[MACE-MPA-0 (machine-learned potential)] Cs6O2ClBr (Cmmm): bulk modulus = 17 GPa
[DFT-r2SCAN] Lu6Se5 (C2/m), biaxially strained by +1.6% in the (001) plane: density of states within about 0.4 eV of the Fermi level = 0.537 states/eV per atom, energy relative to the unstrained cell = 4.128 meV/atom, mean in-plane stress, positive in tension = 1.819 GPa
[optB86b-vdW] GaNi2Fe (Fm-3m), parallel magnetic moments: density of states within about 0.4 eV of the Fermi level = 1.007 states/eV per atom, spin polarisation near the Fermi level = -51.89 %, largest spin moment on one atom = 2.732 μB
[SevenNet-0 (machine-learned potential)] Co3PtAl4 (Pmmm) (remark: doubtful: it relaxed to a cell whose proportions differ from the given one's by over 8%): lowest optical phonon at the zone centre (negative if imaginary) = 50.66 cm⁻¹
[DFT-PBEsol] Al3Au2IrHf3 (P-62m), under 12 GPa: volume = 16.4 Å³ per atom
[RPA@r2SCAN] Al2Co3Ta (P4/mmm): formation energy = -0.38 eV per atom
[EAM (force field)] Mo13Ti3 (Amm2): bulk modulus = 228 GPa
[GAM] NiPtZr2 (Amm2) (remark: doubtful: it relaxed to a cell whose proportions differ from the given one's by over 8%): density of states within about 0.2 eV of the Fermi level = 1.022 states/eV per atom, mean Fermi velocity = 2.193 10⁵ m/s